Computed values

With PBEsol on HSE06 geometries, we obtain for the point defect Co_B in c-boron nitride (charge 0, spin 1, about Cs symmetry, nucleus: Co with 4 N at 1.77 to 1.79 Å, part of the defect and with the most spin) (remark: transition-metal guests' couplings missed their lab check; the orbital term is left out, and may be large) a one-third of the trace of the ⁵⁹Co hyperfine tensor of -65.2 MHz and a ⁵⁹Co anisotropic HFCC T (A∥ = a_iso + 2T) of 42.0 MHz.
Calculations on the point defect Co_Y in cubic yttrium sesquioxide (charge -2, spin 1, on the Y site with 6 O at a mean 2.28 Å, about C1 symmetry, nucleus: Co with 3 O at 2.01 to 2.09 Å, part of the defect and with the most spin) with DD-PBE0 on HSE06 geometries (remark: transition-metal guests' couplings missed their lab check; the orbital term is left out, and may be large) yield a one-third of the trace of the ⁵⁹Co hyperfine tensor of -360 MHz and a ⁵⁹Co anisotropic HFCC T (A∥ = a_iso + 2T) of -58.8 MHz.